Calculated properties

According to r²SCAN, W (No. 136) (spin-restricted) has a formation energy of 0.21 eV/atom.